* P41212 SiO2(001)/P42/nmc HfO2(001): r2SCAN+rVV10 work of interfacial separation 3.06 J m-2, shortest nearest-neighbor distance across the interface 1.64 Å, interface dipole potential 1.27 eV
* crystalline Ta3WC4 on amorphous HfO2 with 4.5 O/nm² between them: r2SCAN with HSE06 band edges (remark: a learned potential made the glass; doubtful) p-type Schottky barrier 2.414 eV
* Ho on top of AlP(110): r2SCAN energy per unit interface area -1.18 J m-2
* Sb_Si at the Er3Si5(0001)/Si(111) interface, 1.3×10¹⁴ atoms/cm²: r2SCAN (remark: a lone dopant may differ; an idealized interface; this method failed its lab check) dopant energy on the Si sublattice deep inside Er3Si5, relative to the primary interface site -0.45 eV